According to DFT-r2SCAN, Co3Zn10 in Fmm2 has a plasma frequency of 3.92 eV, a rms Fermi velocity of 4.94 ×10⁵ m/s, a resistivity times mean free path of 24.9 ×10⁻¹⁶ Ω m², a lowest plasma frequency of 3.89 eV, a highest plasma frequency of 3.96 eV and a resistivity times mean free path along best axis of 24.1 ×10⁻¹⁶ Ω m². At the r²SCAN+rVV10 level, hexagonal ordered BaCuSb₀.₅P₀.₅ in P6̄m2 shows a plasma frequency of 1.64 eV, a rms Fermi velocity of 4.07 ×10⁵ m/s, a resistivity times mean free path of 78.4 ×10⁻¹⁶ Ω m², a lowest plasma frequency of 0.92 eV, a highest plasma frequency of 1.90 eV and a resistivity times mean free path along best axis of 61.0 ×10⁻¹⁶ Ω m². At the DFT-r2SCAN level, hexagonal Mn₄AuGaC₂ in P6̄m2 shows a plasma frequency of 1.60 eV, a rms Fermi velocity of 2.98 ×10⁵ m/s, a resistivity times mean free path of 62.1 ×10⁻¹⁶ Ω m², a lowest plasma frequency of 1.50 eV, a highest plasma frequency of 1.78 eV and a resistivity times mean free path along best axis of 62.0 ×10⁻¹⁶ Ω m². According to DFT-r2SCAN, orthorhombic Ba₅PdAg₂O in Cmc2₁ has a plasma frequency of 1.54 eV, a rms Fermi velocity of 2.67 ×10⁵ m/s, a resistivity times mean free path of 58.6 ×10⁻¹⁶ Ω m², a lowest plasma frequency of 1.39 eV, a highest plasma frequency of 1.71 eV and a resistivity times mean free path along best axis of 53.1 ×10⁻¹⁶ Ω m².